{"formula": "H-covered Si(110)", "case": "reaction H* + H* → H2(g) (recombinative desorption) at two bonded surface atoms (Si-H and Ge-H), 1.25 nm² cell", "xc": "HSE06-D3(BJ)//r2SCAN+rVV10", "remark": "r2SCAN+rVV10 missed its lab check on barriers; a higher saddle may lie on the way; other bonds change too; the surface rearranged as it relaxed", "activation barrier [eV]": 2.45, "reverse barrier (from the adsorbed products) [eV]": 0.69}
{"formula": "non-crystalline InGaZnO₄", "case": "In atom (neighbours O at 2.08, 2.19, 2.21, 2.22, 2.30 and 2.33 Å; nearest metal Ga at 2.96 Å; 6.39 Å from the defect) at an O vacancy holding one H (charge 0; as H on metal; the missing O was bonded to 1 In and 3 Zn; nearest metals Zn at 1.7 Å, Zn at 1.9 Å, Zn at 2.6 Å, In at 2.7 Å and Ga at 3.2 Å)", "xc": "LAK on r2SCAN geometries", "remark": "not checked against measurements; a learned potential made the glass; the isotropic part lacks core polarization; this form is never the stable one in HSE06", "isotropic ¹¹⁵In hyperfine coupling [MHz]": 20.8, "principal ¹¹⁵In hyperfine value (smallest in size) [MHz]": 20.3, "principal ¹¹⁵In hyperfine value (middle in size) [MHz]": 20.3, "principal ¹¹⁵In hyperfine value (largest in size) [MHz]": 21.7}
{"formula": "Ta(NH₃)Br₄* → Ta(NH₂)Br₄* + H* on the N-terminated ε-TaN(101̄1) surface", "xc": "r2SCAN+rVV10//rev-vdW-DF2", "remark": "the same calculation in rev-vdW-DF2 missed its lab check; a reactant or product has no intact minimum", "activation barrier from the adsorbed reactant [eV]": 1.29}
{"formula": "CH₃NCH₂(ads) on Rh(111)", "xc": "rev-vdW-DF2", "shortest bond from adsorbate C to surface Rh [Å]": 2.07, "shortest bond from adsorbate N to surface Rh [Å]": 2.06, "C-H bond length within the adsorbate [Å]": 1.10, "longest C-N bond length within the adsorbate [Å]": 1.47}
{"formula": "bare W(110) surface", "case": "reaction MoCl5 → MoCl4* + Cl* at a full inhibitor layer of HCOOH (bound by HCOOH → CHO2* + ½ H2; 7.4 per nm²), in-plane cell area 1.48 nm², pressure of the gas 10 Pa", "xc": "transition-state theory on rev-vdW-DF2//r2SCAN+rVV10", "remark": "not checked against measurements; from a constrained structure, not a true saddle; the inhibitors move aside, over an unknown barrier; the product can fall back, so it assumes a further step that takes 1 s; the top may be a constrained point on the way into the layer; with estimated vibrations", "log10 of the net rate per site in s⁻¹, ignoring competing reactions (250 °C)": -5.9, "log10 of the net rate per site in s⁻¹, ignoring competing reactions (400 °C)": -6.6, "log10 of the net rate per site in s⁻¹, ignoring competing reactions (550 °C)": -7.9}
{"formula": "freestanding ZrO₂ membrane with (101) faces and 8 cation layers, derived from the polar oIII polymorph (Pca2_1)", "case": "polar axis: c, cell area: 37 Å², adsorbed H₂O: 4 per face, H⁺ moved from positive to negative face: 1", "xc": "r2SCAN+rVV10", "remark": "not checked against measurements", "mean Bader charge of H2O bound to no cations (at the polarization's negative face) [e]": -0.02, "mean bond length of H2O bound to 1 cation (at the polarization's negative face) [Å]": 2.34, "mean Bader charge of H2O bound to 1 cation (at the polarization's negative face) [e]": -0.01}
{"formula": "SiClI on (131)-oriented C54 TiSi₂ with a mixed Si/Ti terminating layer (crystal axes chosen so that a < b < c)", "xc": "rev-vdW-DF2", "remark": "this method missed its lab check", "formation energy (against HCl(g), SiH4(g), HI(g) and H2(g)) [eV]": -3.87}
{"formula": "Mo native oxide, modeled as a-MoO₃ with 4.1 OH/nm²", "case": "reaction [C4H9O3P]H* + HfCl4 → [C4H9O3P]HfCl3* + HCl at a full inhibitor layer of butylphosphonic acid (bound by BuPO3H2 + OH* → PC4H10O3* + H2O; 3.4 per nm²), in-plane cell area 1.46 nm², pressure of the gas 10 Pa", "xc": "transition-state theory on rev-vdW-DF2//r2SCAN+rVV10", "remark": "not checked against measurements; from a constrained structure, not a true saddle; one patch of a glass that a learned potential made; with estimated vibrations", "log10 of the reaction probability per collision (250 °C)": 0.0}
{"formula": "amorphous InGaZnO_x (In/Ga/Zn molar ratio 1/1/2)", "case": "O atom (bonded to 1 In, 1 Ga and 2 Zn; 2.49 Å from the defect) at interstitial H (charge -1; as a hydroxyl; nearest metals Zn at 2.3 Å, Zn at 2.4 Å, In at 2.5 Å, Ga at 2.6 Å and Ga at 2.8 Å)", "xc": "LAK on r2SCAN geometries", "remark": "such values missed their lab check; a learned potential made the glass; it may ionize in a larger cell; metals trap two of the electrons, and in HSE06 such forms are almost never as stable as charge +1", "quadrupole coupling C_Q of ¹⁷O [MHz]": 2.62}
{"formula": "Al₂O₃", "sg": "R3̄c", "case": "corundum structure, uniaxial strain perpendicular to (112̄0), in-plane lattice parameters fixed", "xc": "GGA-PBEsol", "remark": "past the first instability in r2SCAN", "true tensile stress (at 15% tensile strain) [GPa]": 40.1, "true tensile stress (at 15.8% tensile strain) [GPa]": 39.8, "true tensile stress (at 16.5% tensile strain) [GPa]": 39.4, "true tensile stress (at 16.9% tensile strain) [GPa]": 39.0, "true tensile stress (at 17.2% tensile strain) [GPa]": 38.0, "true tensile stress (at 18% tensile strain) [GPa]": 36.0}
{"formula": "ZrO₂:La,Si (P21/c monoclinic), La on 6.25% and Si on 3.12% of cation sites, compensating vacancies on 1.56% of O sites", "case": "σ = 0, single SQS configuration, Zr₂₉La₂SiO₆₃", "xc": "r2SCAN+rVV10", "remark": "the monoclinic phase is strongly distorted", "effective coordination number of La": 6.5, "mean bond length of La [Å]": 2.375, "effective coordination number of Zr": 6.4, "mean bond length of Zr [Å]": 2.134, "effective coordination number of Si": 4.0, "mean bond length of Si [Å]": 1.663}
{"formula": "gas-phase dissociative ionization e⁻ + Nb(NMe2) → Nb⁺ + NMe2 + 2 e⁻", "xc": "PBE0-D3(BJ)//ωB97X-D3(BJ)", "remark": "not checked against measurements; an atom's spin-orbit lowering may be too small", "thermochemical threshold energy at 0 K [eV]": 10.25}
{"formula": "Si₂H₅Cl⁺ → Cl⁺ + Si₂H₅ in the gas phase", "case": "parent molecule: chlorodisilane", "xc": "ωB97M-V//ωB97X-D3(BJ)", "remark": "not checked against measurements", "dissociation energy at 0 K [eV]": 8.02}
{"formula": "Cl at the [12̄10](101̄2) STGB in hcp Ru (tilt axis [12̄10], boundary plane (101̄2))", "case": "substitutional at a Ru site 1.2 Å from the GB plane, one solute per 0.69 nm²", "xc": "r²SCAN", "remark": "this method missed its lab check", "segregation energy from a substitutional site in bulk Ru (negative if bound) [eV]": -0.54}
{"formula": "fourth transition state in the aqueous cleavage of the Si-N bond of Si(OSiH3)2(OH)-NHSiH3 (a cluster model of silicon oxynitride) by water", "case": "3 further explicit waters, in pure water, associative path; at this point: Si-N breaks", "xc": "B3LYP-D4/C-PCM", "Si-N distance (bond to the leaving group) [Å]": 2.505, "magnitude of the imaginary frequency [cm-1]": 127}
{"formula": "GaN", "case": "substitutional potassium impurity at the gallium site (K_Ga), spin magnetic moments of 1 and 0 μB in charge states -1 and -2, respectively", "xc": "r²SCAN", "remark": "this method missed its lab check", "transition level above valence band (-1/-2) [eV]": 1.13, "transition level below conduction band (-1/-2) [eV]": 1.23}
{"formula": "Si", "sg": "Fd-3m", "case": "In on Si's site at the intrinsic stacking fault on (111), charge -1, relative to its site in the bulk", "xc": "r2SCAN (VASP)", "remark": "not checked against measurements", "site energy (0.4 Å from the fault's middle, in hexagonal stacking) [eV]": -0.110, "site energy (2.8 Å from the fault's middle, in hexagonal stacking) [eV]": -0.071, "site energy (3.6 Å from the fault's middle, in cubic stacking) [eV]": -0.031, "site energy (5.9 Å from the fault's middle, in cubic stacking) [eV]": 0.004, "site energy (9.8 Å from the fault's middle, in cubic stacking) [eV]": -0.001}
{"formula": "Cu", "sg": "Fm3̄m", "case": "self-supporting film (orientation (100), thickness 0.72 nm), 4 monolayers, 300 K, transport along [001]", "xc": "PBEsol on rescaled r2SCAN geometries", "remark": "not checked against measurements", "ballistic conductance per width (Fermi level shifted by -0.2 eV) [G₀/nm]": 9.53, "ballistic conductance per width (Fermi level shifted by -0.1 eV) [G₀/nm]": 9.73, "ballistic conductance per width (Fermi level shifted by +0.1 eV) [G₀/nm]": 10.8, "ballistic conductance per width (Fermi level shifted by +0.2 eV) [G₀/nm]": 11.1}
{"formula": "fluorinated (1̄11)-oriented slab of monoclinic HfO₂ with 18.3 × 10¹⁴ fluorine atoms per cm²", "case": "reaction Hf(NH2)2* + 2 F* → Hf vacancy + HfF2(NH2)2(g) at a top Hf atom (originally bonded to already come out onto the surface, 6.3 Å from its site, and has 6 F), rebuilt surface geometry, in-plane cell area 1.31 nm²", "xc": "rev-vdW-DF2//r2SCAN+rVV10", "remark": "not checked against measurements; the surface has many rebuilt forms, and lower ones may exist; the surface is metastable, as it has a lower form", "desorption energy of the etch product [eV]": 2.78}
{"formula": "Si–N bond cleavage by F⁻ in the silicon nitride cluster model SiF₃-NHSiH₃ in aqueous solution", "case": "with 3 extra explicit water molecules and 1 M etchant, via an associative route other than the lowest route identified", "xc": "r2SCAN-D4/SMD//B3LYP-D4", "remark": "this method missed its lab check; ωB97M-V's Si-N barriers are far below those from measured etch rates", "Gibbs energy barrier at 25 °C (largest rise from the reactants or any minimum reached first) [kJ/mol]": 54.1}
{"formula": "4H-SiC(0001), with one H on each top Si atom, after adsorbing 4.1 HF per nm²", "case": "0.98 nm² cell", "xc": "r2SCAN+rVV10", "remark": "a rebuilt layer, which a real surface needn't reach; from a provisional projection; on the hexagonally stacked one of this polytype's two terraces", "mean F-Si ICOHP (added F bonded to 1 Si) [eV]": -8.84, "mean F-Si bond order ICOBI (added F bonded to 1 Si)": 0.67}
{"formula": "adsorbate-free monoclinic WO₃(001) surface", "case": "ordered monolayer of the phosphonic acid C11H25O4P (R-PO(OH)2 → RPO3H* + H*, R = 11-hydroxyundecyl, H* on a surface anion)", "xc": "r2SCAN+rVV10 on rev-vdW-DF2 geometries", "remark": "this kind of calculation missed its lab check; at one density or more, protons moved, so the layer isn't quite the equation's product", "packing density with the lowest energy per molecule (out of 1.84 and 3.69) [molecules/nm²]": 3.69}
{"formula": "Al(CH₃)₃Cl + RhCl₂ → Al(CH₃)₂Cl + Rh(CH₃)Cl₂ reaction with all species adsorbed on Al/Rh-terminated RhAl(110)", "xc": "harmonic transition-state theory on RPBE//rev-vdW-DF2", "remark": "a pose with a barely broken bond is lower; the saddle is only one stage's, and another may be higher; DFT didn't follow the whole path", "log10 of the forward rate constant in s⁻¹ (200 °C, per site at unit coverages)": 9.6, "log10 of the forward rate constant in s⁻¹ (300 °C, per site at unit coverages)": 10.4, "log10 of the forward rate constant in s⁻¹ (400 °C, per site at unit coverages)": 10.9}
{"formula": "free pair of neutral boron and neon atoms", "case": "energies in the center-of-mass system, classical scattering by the repulsive branch of the lowest state identified", "xc": "scalar-relativistic ωB97M-V", "remark": "not checked against measurements", "momentum-transfer cross section (at 100 eV) [Å²]": 1.28, "momentum-transfer cross section (at 300 eV) [Å²]": 0.671, "momentum-transfer cross section (at 1000 eV) [Å²]": 0.246, "momentum-transfer cross section (at 3000 eV) [Å²]": 0.0793}
{"formula": "aqueous conversion of [Zn(C2H6O7P2)(H2O)4] (octahedral, singlet, ligand bound by 2 phosphoryl O, protonated at alcohol O and phosphoryl O ×2) to [Zn(C2H6O7P2)(H2O)4] (trigonal bipyramidal, singlet, ligand bound by 1 phosphoryl O, protonated at alcohol O and phosphoryl O ×2)", "case": "ligand, in any protonation state: 1-hydroxyethane-1,1-diphosphonate", "xc": "ωB97M-V/SMD//B3LYP-D4 with 12 explicit outer waters and a learned potential's vibrations", "remark": "not checked against measurements; unsure by about 10 kJ/mol", "standard Gibbs energy change at 25 °C [kJ/mol]": 8.0}
{"formula": "gas-phase reaction SiCl2(OH2) → SiCl2 + H2O", "xc": "a collision-limit estimate on ωB97M(2)//PBE0-D3(BJ)", "remark": "not checked against measurements", "log10 of an upper bound on the high-pressure rate constant in s⁻¹ (200 °C)": 11.9, "log10 of an upper bound on the high-pressure rate constant in s⁻¹ (300 °C)": 12.7}
{"formula": "gaseous SiH(NH2)3", "case": "name: triaminosilane", "xc": "r2SCAN-D4//ωB97X-D3(BJ)", "remark": "not checked against measurements", "vertical ionization energy [eV]": 8.73, "adiabatic ionization energy [eV]": 8.33}
{"formula": "self-trapped holes (a peroxide at charge +2) in amorphous Ga-Zn oxide (Ga:Zn = 5:1)", "case": "on atoms within a few Å of an O site at the top of the valence band, originally bonded to Ga at 1.75 Å, Ga at 1.79 Å", "xc": "DD-PBE0", "remark": "a learned potential made the glass; not checked against measurements, and a related check on crystals missed; a single hole may be bound too weakly; one site in one model", "effective correlation energy U [eV]": -0.33}
{"formula": "bare Mo(110) surface", "case": "reaction MoO2Cl2 → MoO2Cl* + Cl* at a full inhibitor layer of phenol (bound by phenol → C6H5O* + ½ H2; 2.6 per nm²), slab cell with a surface area of 1.54 nm²", "xc": "optB88-vdW//r2SCAN+rVV10", "remark": "not checked against measurements; from a constrained structure, not a true saddle", "transition-state energy (relative to the separated reactants) [eV]": 0.22, "activation barrier (from the adsorbed state) [eV]": 0.90}
{"formula": "ZrC", "sg": "Fm3̄m", "case": "cleavage fracture on (111) planes, stepped cleavage, 6.66 × 6.66 Å surface cell, γ = 60°", "xc": "r²SCAN", "remark": "not checked against measurements; may depend on the slab's thickness; r2SCAN probably overstates the clean faces' magnetism", "relaxed work of separation (both faces together, for the lowest structure found in r2SCAN) [J/m²]": 5.73}
{"formula": "an O vacancy near the interface of amorphous HfO2 on amorphous Al2O3", "case": "0.5 Å into the amorphous HfO2 from interface 2, at a site bonded to 1 Al + 3 Hf", "xc": "TASK", "remark": "one site in one model; not converged with the cell's size; the same calculation in HSE06 missed its lab check", "effective correlation energy U (charge -1) [eV]": -0.53}
{"formula": "the intermediate in the aqueous cleavage of the B-F bond of [B(OH)3-F]⁻ by water", "case": "3 further explicit waters, in pure water, dissociative path; at this point: with the bond broken and nothing in its place", "xc": "ωB97M-V/SMD//B3LYP-D4", "intrinsic atomic orbital charge on the central B [e]": 0.96, "intrinsic atomic orbital charge on the leaving F [e]": -0.70}